| Formula | Symmetry | Case | Method | Remark | Electron effective mass m* [m₀] |
|---|---|---|---|---|---|
| Y3ScO6 | No. 146 | - | PBEsol | doubtful | 1.27 |
| K2TaNbO6 | No. 123 | - | rSCAN | doubtful | 0.43 |
| cubic SrZrO3 | Pm-3m | - | LDA | - | 0.47 |
| GeSi2 | No. 8 | under uniaxial strain of +0.8% in the [010] direction | PBEsol | doubtful: the gap is so narrow that the bands may be inverted | 0.24 |
| ScBi2SbTe6 | R3m | +2.4% biaxial strain in the (0001) plane, other dimensions held | PBE+D3(BJ) | - | 0.21 |
| Ga3ScO6 | No. 8 | -3.6% biaxial strain in (001), no Poisson relaxation | PBEsol | - | 0.33 |
| CHfSiO6 | No. 1 | - | SCAN | - | 1.92 |
| ScB4N5 | No. 160 | - | PBE | - | 2.79 |
| ScGaO3 | No. 12 | -3% strain along [100], no Poisson relaxation | PBE | - | 0.45 |
| CdCl2-type NiCl2 | - | - | vdW-DF-C09 | doubtful | 1.53 |
| B4N3P | No. 166 | +3% shear, axes [1-100] and [11-20] | LDA | - | 0.67 |
| Sr4ZrHf3O12 | Pmmm | at 2 GPa | r2SCAN | - | 0.50 |